hexagonal La2PtCuP2 (P-6m2) by SevenNet-l3i5 (machine-learned potential) → isotropic shear modulus μ (Hill approximation) 39.87 GPa, modulus of elasticity (Hill average) 105.2 GPa, elastic constant C11 170.7 GPa, elastic constant C12 86.37 GPa, elastic constant C13 66.15 GPa, elastic constant C33 118.0 GPa
monoclinic Cd3BiClI2 (Pm) by LDA+SOC → mean atomic volume 34.8 Å³/atom
trigonal MgBeZnSe3 (P3m1) by r2SCAN (remark: without LO-TO splitting) → highest Γ-point phonon frequency 517 cm^-1
orthorhombic Bi4Se3O4 (Amm2) by HSE06 → lattice parameter a 8.344 angstrom, unit-cell parameter b 3.903 angstrom, c lattice constant 13.31 angstrom, density ρ 8.712 g/cm^3, mean nearest-neighbour distance 2.395 angstrom, minimum first-shell distance around O 2.231 angstrom
trigonal InAlPAs (P3m1), sheared by +3% between the [1-100] and [0001] axes by PBEsol → lowest Γ-point phonon frequency excluding acoustic modes (imaginary reported as negative) 40.25 cm^-1
trigonal BaSrGa4O8 (P-31m) by r2SCAN (remark: doubtful) → directionally averaged hole effective mass (harmonic mean) 3.150 m_0
trigonal TiCuAl3 (P3m1) by EAM (force field) (remark: without LO-TO splitting) → highest Γ-point phonon frequency 282 cm^-1
orthorhombic Ba2Cu3O5 (Cmmm) by MACE-MPA-0 (machine-learned potential) → bulk modulus 90 GPa
orthorhombic Ga3AlP2Bi2 (Amm2) by r2SCAN → density ρ 5.795 g/cm^3, mean nearest-neighbour distance 2.498 angstrom, lattice parameter a 4.158 angstrom, unit-cell parameter b 8.298 angstrom, c lattice constant 11.89 angstrom, average distance from the Bi site to its 4 nearest neighbors 2.676 angstrom
tetragonal Zn5In2S8 (I-4m2) by r2SCAN → mean atomic volume 21.6 Å³/atom
Hf4InPC2 (P-6m2) by r2SCAN → electronic DOS in a window of about ±0.2 eV centered on the Fermi energy 0.344 states/eV per atom
monoclinic BaSrH3Br (C2/m) by GW (G0W0 from r2SCAN) → computed band gap 3.96 eV
tetragonal Mo2Ag2Cu (I4mm) by HSE12s+SOC → computed band gap 0.00 eV
orthorhombic LiBiTi2O6 (Pmm2) by SevenNet-l3i5 (machine-learned potential) → mean atomic volume 13.7 Å³/atom
rhombohedral YNaSTe (R3m) by PET-MAD-S 1.6 (machine-learned potential) → lowest Γ-point phonon frequency excluding acoustic modes (imaginary reported as negative) 84.35 cm^-1
monoclinic Zn2Sn2SbP3 (C2) by PET-OMAD-S (machine-learned potential) → E_f -0.12 eV/atom
trigonal SrAg2Te2 (P-3m1) by r2SCANh → mean atomic volume 29.4 Å³/atom
monoclinic Ag2Ga2S3Te (C2), +1.5% equibiaxial strain in (010), other strain components zero by PBEsol → strain-induced change in total energy 4.286 meV atom⁻¹, avg. in-plane stress (+ = tension) 1.934 GPa
rhombohedral CaBi2SnO6 (R3), uniaxial [11-20] strain of -0.5% by MACE-MPA-0 (machine-learned potential) → mean atomic volume 15.3 Å³/atom
hexagonal BaPdP (P-6m2) by r2SCAN → ab-plane ρ × λ 12.64 10⁻¹⁶ Ω m², c-axis resistivity–mean free path product 170.0 10⁻¹⁶ Ω m²
Sn7C (Pmm2), +0.75% uniaxial strain along [001] by HSE06 (remark: without LO-TO splitting) → highest Γ-point phonon frequency 521 cm^-1
AlIn3NP3 (Cm) by PBE0 → computed band gap 1.11 eV
monoclinic AuAsSe (Cm), at the lattice parameters of AuAsTe by rVV10 → lowest Γ-point phonon frequency excluding acoustic modes (imaginary reported as negative) 60.68 cm^-1
Ir4Ga3Ge (P4/mmm), on the lattice of Co4Ga3Ge by HSE06 → electronic DOS in a window of about ±0.2 eV centered on the Fermi energy 0.416 states/eV per atom